crystal, system, method, remark, C_Q (e²qQ/h) of ⁷¹Ga [MHz]
amorphous InGaZnO4 of low density (5.24 g/cm³), "Ga atom (bonded to 5 O; 2.76 Å from the defect) at interstitial H (charge -1; as a hydroxyl; nearest metals In at 2.6 Å, In at 2.6 Å, Ga at 2.7 Å, Ga at 2.8 Å and In at 2.8 Å)", HSE06 on r²SCAN geometries, "such values missed their lab check; a learned potential made the glass; metals trap two of the electrons, and in HSE06 such forms are almost never as stable as charge +1", 17.6
amorphous Ga2O3, "Ga atom (bonded to 4 O; 3.64 Å from the defect) at an O vacancy holding one H (charge +1; as H on metal; the missing O was bonded to 4 Ga; nearest metals Ga at 1.8 Å, Ga at 2.1 Å, Ga at 2.2 Å, Ga at 2.3 Å and Ga at 3.4 Å)", HSE06 on r²SCAN geometries, such values missed their lab check; a learned potential made the glass, -18.0